DFT results

Task: estimate the DFT-r2SCAN result for BaBiZnF7 [P21/c].
Answer: effective electron mass at 3° to the a direction 1.3 mₑ, conduction-band effective mass along b 2.7 mₑ and electron effective mass m_e* at 3° from the (001) normal 7.0 mₑ

Task: estimate the DFT-r2SCAN result for Cr1 Pd15 Sn4 [P4/mmm].
Answer: calculated band gap in the presence of spin-orbit coupling 0.00 eV

Q: What does DFT-r2SCAN give for HfZn2Ga2 [Cmcm]?
A: The nearest-neighbour spacing d(Zn–Zn) is 2.59 angstrom, the closest Zn–Ga contact distance is 2.73 angstrom, the nearest-neighbour spacing d(Ga–Ga) is 2.75 angstrom and the closest Hf–Ga contact distance is 2.76 angstrom.

Task: estimate the r²SCAN+rVV10 result for PbSnH2Cl8 [C2/m].
Answer: DOS effective mass m_d* of the conduction band 6.5 mₑ, effective density of states for electrons at T = 300 K 4.1e+20 cm⁻³, ΔE to next CB 1.03 eV, effective mass of holes 1.4 mₑ, density-of-states mass m_d* for holes 4.7 mₑ and effective density of states in the valence band at 300 K 2.5e+20 cm⁻³

Task: estimate the r²SCAN+rVV10 result for Ba1 Te2 [C2/c].
Answer: number of electrons in occupied 5p states per Ba atom 6.0, DOS-weighted average of E − E_VBM over occupied Ba 5p states -12.98 eV, number of electrons in occupied 5s states per Te atom 1.9, DOS-weighted average of E − E_VBM over occupied Te 5s states -10.27 eV, number of electrons in occupied 5p states per Te atom 4.8 and DOS-weighted average of E − E_VBM over occupied Te 5p states -1.77 eV

Q: What does DFT-r2SCAN give for Cu4 Ni1 Pd3 [Immm]?
A: The magnetic transition temperature from mean-field theory (MFT) is 191 K and the θ_CW is 191 K.

Q: What does r²SCAN+U give for Ga1 Ir1 Mn1 O6 [C2/c]?
A: The C46 is -2.8 GPa.

Q: What does DFT-r2SCAN give for Co2 Fe1 V1 [P4/mmm]?
A: The Co-site V_zz is -1.42 ×10²¹ V/m², the asymmetry parameter η of the Co EFG tensor is 0.24, the Co quadrupolar coupling magnitude is 14.4 MHz and the Co NQR frequency ν_NQR (highest line) is 3.07 MHz.

Task: estimate the DFT-r2SCAN result for Ba4 Bi3 O11 [Amm2].
Answer: average net Bader charge per Ba atom 1.62 e, average net Bader charge per Bi atom 2.38 e and average net Bader charge per O atom -1.24 e

Task: estimate the DFT-r2SCAN result for Ga1 La1 Rh2 [Pmmn].
Answer: closest Rh–Ga contact distance 2.52 angstrom and closest La–Rh contact distance 2.96 angstrom

Task: estimate the DFT-r2SCAN result for Ba3ZnIrO6 [C2/c].
Answer: a-axis hole effective mass 1.6 mₑ, hole effective mass m_h* normal to the (001) plane 3.3 mₑ and effective mass of holes in the b direction 7.1 mₑ

Q: What does DFT-r2SCAN give for Au2 In1 Pt1 Sr1 [Imm2]?
A: The σ_abs/V for a small spherical nanoparticle in water at λ = 400–700 nm is 25 μm²/μm³ and the σ_abs/V for a small spherical nanoparticle in water at λ = 700–1350 nm is 6.3 μm²/μm³.